First-principles data

compound & system & theory & remark & result \\
\hline
bare Cu(111) & reaction C12H28NSi* + H2O → SiMe2(nOct)(NMe2) + OH* at a full inhibitor layer of (dimethylamino)dimethyl(octyl)silane (bound by SiMe2(nOct)(NMe2) → SiC12H28N* + ½ H2; 1.3 per nm²), 1.48 nm² cell, gas at 10 Pa & transition-state theory on rev-vdW-DF2//r²SCAN+rVV10 & r2SCAN+rVV10 missed its lab check on layers' densities and losses; crowded by its periodic images & log10(r$_{net}$ / s⁻¹) per site at 150 °C, competing reactions neglected -6.4; log10(r$_{net}$ / s⁻¹) per site at 250 °C, competing reactions neglected -5.0; log10(r$_{net}$ / s⁻¹) per site at 350 °C, competing reactions neglected -3.9; log10(r$_{net}$ / s⁻¹) per site at 450 °C, competing reactions neglected -3.2 \\
wurtzite ZnO(0001) surface hydroxylated with 5.6 OH/nm² at bridging sites & reaction MoCl5 → MoCl3* + Cl* + Cl* (in which further bonds part too), 1.08 nm² cell, gas at 10 Pa & transition-state theory on r²SCAN+rVV10 & this method missed its lab check on sticking probabilities; a lower path may exist; includes a rearrangement of the surface; other bonds change too; the polar slab has an unscreened field & log10(r$_{net}$ / s⁻¹) per site at 150 °C, competing reactions neglected 4.2; log10(r$_{net}$ / s⁻¹) per site at 250 °C, competing reactions neglected 4.1; log10(r$_{net}$ / s⁻¹) per site at 350 °C, competing reactions neglected 4.1; log10(r$_{net}$ / s⁻¹) per site at 450 °C, competing reactions neglected 4.1 \\
(101) face of α-cristobalite (SiO$_2$) bearing 4.9 OCH$_3$ groups per square nanometer & reaction Mo(CO)6 → Mo(CO)5* + CO, 1.63 nm² cell & r²SCAN+rVV10 & - & Mo–O bond length of the newly formed bond in the product 2.33 Å \\
TiN(111) ending in a complete oxygen layer at the would-be nitrogen sites, with every third O atom bonded to H & reaction O-H* + Ru(tmm)(CO)3 → O-Ru(CO)3(tmm·H)* (Ru(tmm)(CO)3 = tricarbonyl(trimethylenemethane)ruthenium) at a full inhibitor layer of 3-hexyne (bound by hexyne + H* → C6H11*; 3.1 per nm²), 1.62 nm² cell, gas at 10 Pa & transition-state theory on rev-vdW-DF2//r²SCAN+rVV10 & not checked against measurements; a structure isn't fully relaxed; from a constrained structure, not a true saddle; other bonds change too; with estimated vibrations & Arrhenius activation energy of the reaction from the adsorbed state at 250 °C 3.47 eV; log10 k$_{fwd}$ (k$_{fwd}$ in s⁻¹, adsorbed reactant) at 250 °C -20.1; log10 of the reaction probability per impingement at T = 250 °C -35.4 \\
(110)-oriented W with a (2×1) superstructure of O in threefold hollows (one O per two surface W atoms) & HfCl4 adsorbed on a full inhibitor layer of aniline (bound by aniline → C6H6N* + ½ H2; 3.5 per nm²), less one molecule per cell,, 1.70 nm² cell & transition-state theory on r²SCAN+rVV10 & not checked against measurements; the inhibitors move aside, over an unknown barrier; with estimated vibrations & E$_a$(molecular desorption, 250 °C) in the Arrhenius rate law 0.79 eV; log10 of the prefactor of molecular desorption in s⁻¹ at 250 °C 17.2; log10 of the rate coefficient for molecular desorption in s⁻¹ at 150 °C 7.8; log10 of the rate coefficient for molecular desorption in s⁻¹ at 250 °C 9.6; log10 of the rate coefficient for molecular desorption in s⁻¹ at 350 °C 10.8 \\
a-Si$_3$N$_4$ slab terminated by NH$_2$ (4.3 nm⁻²) and NH (4.3 nm⁻²) & reaction Mo(C6H6)2 → Mo(C6H6)* + C6H6 at a full inhibitor layer of acetylacetone (enol) (bound by Hacac + NH2* → C5H7O2* + NH3; 3.4 per nm²), less one molecule per cell,, 1.16 nm² cell & rev-vdW-DF2//r²SCAN+rVV10 & not checked against measurements; an unconfirmed saddle; its edge-sharing tetrahedra may be unusually reactive; one patch of a glass that a learned potential made; the slab has a lower form & E$_{TS}$ − E$_{IS}$, with the adsorbed state as initial state (IS) 2.36 eV \\
amorphous Al2O3 with 7.2 OH per nm² & reaction [C6H5N]H* + InCp → [C6H5N]In* + CpH (InCp = (cyclopentadienyl)indium) at a full inhibitor layer of aniline (bound by aniline + OH* → C6H6N* + H2O; 4.5 per nm²), less one molecule per cell,, 1.11 nm² cell, gas at 10 Pa & transition-state theory on optB88-vdW//r²SCAN+rVV10 & not checked against measurements; one patch of a glass that a learned potential made; the slab has a lower form; with estimated vibrations & log10(r$_{net}$ / s⁻¹) per site at 150 °C, competing reactions neglected -8.6; log10(r$_{net}$ / s⁻¹) per site at 250 °C, competing reactions neglected -6.9; log10(r$_{net}$ / s⁻¹) per site at 350 °C, competing reactions neglected -5.7 \\
pristine Ru(0001) & reaction [C3H4F3S]* + Ru(tmm)(CO)3 → [C3H4F3S]Ru(tmm)(CO)2* + CO (Ru(tmm)(CO)3 = tricarbonyl(trimethylenemethane)ruthenium) at a full inhibitor layer of CF3C2H4SH (bound by CF3C2H4SH → C3H4SF3* + ½ H2; 5.7 per nm²), less one molecule per cell,, 1.57 nm² cell, gas at 10 Pa & transition-state theory on rev-vdW-DF2//r²SCAN+rVV10 & not checked against measurements; other bonds change too; the reference layer relaxed to a lower form; the separated products may be too high; with estimated vibrations & Arrhenius activation energy of the gaseous product's desorption step, 250 °C 1.56 eV; log10 k$_{des}$ (k$_{des}$ in s⁻¹) for the gaseous product at 250 °C -0.4 \\